[RPBE on rescaled rev-vdW-DF2 geometries] substitutional I at a top-layer Al site of the Al/Ir-terminated IrAl(110) surface, relaxed I position: off-site (remark: the same calculation in rev-vdW-DF2 missed its lab check on pure metals): substitution energy (I taken from gaseous HI minus ½ H2, Al returned to solid Al) = 1.60 eV, segregation energy (from the like site 4.4 Å deep, negative if this site is favored) = -6.08 eV
[rev-vdW-DF2] W-substituted Pd(111) (one host atom replaced in the top layer) (remark: this method missed its lab check on pure metals): substitution energy (W taken from solid W, Pd returned to solid Pd) = -0.53 eV, segregation energy (from the like site 4.5 Å deep, negative if this site is favored) = 0.93 eV